Computed values

Task: estimate the r2SCAN+rVV10 result for InSe3 (P1).
Answer: calculated monolayer bandgap Eg 1.27 eV

Q: What does HSE06 give for a vacancy on the scandium sublattice in ScNbO4 (Pnc2)?
A: The transition level ε(2+/0) measured from the VBM is 1.27 eV and the transition level ε(2+/0) measured down from the CBM is 3.65 eV.

Q: What does HSE06 give for fluorine replacing sulfur in CaY2S4 (Pnma) (site 4c at 0.03 0.25 0.88) (remark: further charges may be stable)?
A: The transition level ε(+/0) measured from the VBM is 2.43 eV and the transition level ε(+/0) measured down from the CBM is 0.03 eV.

Task: estimate the DD-RSH-CAM result for phosphorus replacing silicon in kyanite (Al2SiO5) (site 2i at 0.21 0.7 0.07).
Answer: transition level ε(+/-) measured from the VBM 7.87 eV, transition level ε(+/-) measured down from the CBM 2.12 eV, transition level ε(-/3-) measured from the VBM 8.82 eV and transition level ε(-/3-) measured down from the CBM 1.17 eV